DFT results

Calculations on a neutral Hf-on-Zr antisite (8-fold site) in HfZr2TiO8 (I-4) (24-atom cell, from the pure elements) with SevenNet-l3i5 (machine-learned potential) yield a defect formation enthalpy ΔHf of -0.54 eV.

With PET-OMat-S (machine-learned potential), we obtain for a 2D form of titanium disulfide (P-3m1) (1 layer) (remark: doubtful: it includes the strain energy of another functional's geometry) an E_f of -1.29 eV/atom.

Calculations on Cu(Mg) (site 1 of 3) in Mg3PbSe2Te2 (R3m) (1 in 12) with PBE (remark: doubtful: the moment doesn't fit the electron count, so bands are partly filled on this k-mesh) yield a net magnetic moment of the simulation cell (spin only) of 0.558 μB and a largest atomic spin magnetic moment of 0.125 μB.

Calculations on magnesium metasilicate (100) (C2/m) (12.6 Å film) with PBE yield an E_vac − E_CBM of 3.20 eV.